DFT results

formula  space group  system  method  remark  result
MnP2SnSeS5  -  sheet  r2SCAN  -  hole conductivity effective mass (directional harmonic mean) 0.646 m_e; maximum local spin moment 4.296 μB
orthorhombic AlGaScN₃  Imm2  (010) surface, 6.5 Å slab  MACE-MPA-0 (machine-learned potential)  -  specific surface energy 0.89 J m⁻²
Mg2Zn2S3Se  P3m1  (11-20) surface, 3.9 Å film  r2SCAN  -  computed min. direct gap 3.599 eV
SiTe2  I-42d  (110) surface, 20.0 Å film  r2SCAN  -  valence band maximum below the vacuum level 5.65 eV
Cd2SSe  P3m1  -  Stillinger-Weber (force field)  -  mean atomic volume 26.2 Å^3/atom
ScSbTe₃  -  zinc-on-scandium substitution in a sheet, 1-in-4 replacement  PBEsol  doubtful  WF 5.33 eV
CrOBr  -  2D slab  PBEsol  -  net magnetic moment μ 1.00 μ_B/atom
orthorhombic GeSiO₄  Cmmm  (010) surface, 12.3 Å slab  PBE  -  computed min. direct gap 2.384 eV
monoclinic WNbS₂Te₂  Pm  -  PBE+D3(BJ)  -  frequency of the highest optical mode at Γ in the computed cell 347.7 cm^-1
tetragonal PdLi₂H₄  I4/mmm  neutral palladium-on-lithium antisite defect, 28-atom supercell  PBEsol  doubtful  total spin magnetic moment of the cell 0.199 μB; maximum local spin moment 0.078 μB
monoclinic SnZrGeSi₃N₈  Pm  -  PW91  -  ΔH_mix relative to Sn₂GeSi₃N₈ (Pm) and Zr₂GeSi₃N₈ (Pm) 7.049 meV per atom
rock-salt CdO  -  (110) surface, 20.3 Å slab  PBE  -  mean NN distance 2.340 Å; film thickness measured between the outermost atomic centers 18.34 Å; min. internuclear distance 2.270 Å